Simulation summary

## HfZrO4 (Pc), W on Hf's site next to interstitial O, polar orthorhombic phase, Hf and Zr in alternate (001) planes, charge -2, spin 1, about C1 symmetry, nucleus: W with 7 O at 1.98 to 2.28 Å, part of the defect and with the most spin
r²SCAN on HSE06 geometries results
remark: transition-metal guests' couplings missed their lab check; the orbital term is left out, and may be large; the isotropic part lacks core polarization; in a test radical the isotropic part was over 25% off the all-electron value
dipolar hyperfine constant T(¹⁸³W) (A∥ = A_iso + 2T): 8.14 MHz